Simulation summary

At the DFT-r2SCAN level, an O atom (of a hydroxyl; neighbours In at 2.31 Å (which has 4 O), In at 2.40 Å (6 O), In at 2.46 Å (7 O), In at 2.57 Å (6 O); H at 0.976 Å; 0.98 Å from the defect) at interstitial H (charge -1; as a hydroxyl; nearest metals Zn at 2.3 Å, In at 2.5 Å, In at 2.6 Å, In at 2.7 Å and In at 2.9 Å) in amorphous InGaZnO4 (cooled at 270 K/ps) (remark: not checked against measurements; a learned potential made the glass; metals trap two of the electrons, and in HSE06 such forms are almost never as stable as charge +1; without the cell's charged background, about 0.2 eV higher per unit of positive charge; with the core hole its sign may differ) shows an initial-state O 1s binding-energy shift (relative to its element's mean in the defect-free film) of 0.57 eV and an initial-state O 1s binding-energy shift (relative to the same atom without the defect) of 0.60 eV.